## 1T-niobium diselenide, point defect Re(Nb), on 1 of 9 sublattice sites
DFT-HSE06 results
remark: doubtful: it includes the strain energy of another functional's geometry
substitutional energy: 1.27 eV

## GaRh2Mn (space group #123), point defect Li(Ga), on 1 of 8 sublattice sites
DFT-PBEsol results
substitutional energy: 1.14 eV

## ordered Hg0.5Zn0.5Se (space group #122), point defect Bi(Hg), on 1 of 10 sublattice sites
DFT-PBEsol results
substitutional energy: 1.14 eV

## KIBr2 (space group #166), point defect Te(Br), on 1 of 14 sublattice sites
DFT-HSE06 results
substitutional energy: 1.88 eV

## cubic zirconium nitride, point defect Re(Zr), on 1 of 16 sublattice sites
MACE-MPA-0 (machine-learned potential) results
substitutional energy: 4.18 eV

## Co4ScSb2 (space group #136), point defect Lu(Sc), on 1 of 4 sublattice sites
optPBE-vdW results
remark: doubtful: it includes the strain energy of another functional's geometry
substitutional energy: -0.05 eV

## RbNaS (space group P4/nmm), Pb substituting for Na, 1 in 8
DFT-r2SCAN results
substitutional energy: 3.24 eV

## InPd9Nb2 (space group #123), point defect Pt(Pd) (site 4 of 4), on 1 of 18 sublattice sites
DFT-PBEsol results
substitutional energy: -0.22 eV